## Li<sub>2</sub>SrSiO<sub>4</sub> (P3<sub>1</sub>21, no. 152)
HSE results
calculated band gap: 6.5 eV

## KHgScTe<sub>3</sub> (R3m, no. 160)
r²SCAN+rVV10 results
formation energy: -1.0 eV per atom

## LiLaO<sub>2</sub> (P3m1, no. 156)
HSE results
calculated band gap: 5.6 eV

## CsMgI<sub>3</sub> (Pm-3m, no. 221)
r²SCAN+rVV10 results
formation energy: -1.4 eV per atom

## PuZr<sub>2</sub>Si<sub>2</sub>Te<sub>2</sub> (I4/mmm, no. 139)
GGA-PBE results
largest atomic moment: 5.51 μB
magnetisation: 0.47 T
size of the spin polarisation at Fermi level: 58 %
lead of parallel spins over the best other order: 2 meV per magnetic atom

## As<sub>4</sub>O<sub>2</sub>S<sub>3</sub> (P2<sub>1</sub>/m, no. 11)
r²SCAN+D4 results
density: 3.58 g/cm³
energy above competing phases: 47 meV/atom

## LuPd<sub>2</sub>Al (Fm-3m, no. 225)
GGA-PBE results
net magnetic moment: 0.0 μB per atom

## Cs2TaO2N (Cmcm)
r²SCAN results
volume: 21 Å³ per atom

## CuPt-ordered In<sub>0.5</sub>Ga<sub>0.5</sub>As (R3m, no. 160)
r²SCAN+rVV10 results
volume: 25 Å³ per atom

## NbMn2Ge2 (I4/mmm)
r²SCAN results
volume: 15 Å³ per atom

## ZrIBr2 (Amm2)
HSEsol results
volume: 36 Å³ per atom

## MgFeCrO<sub>4</sub> (Cmc2<sub>1</sub>, no. 36)
r²SCAN results
calculated band gap: 1.2 eV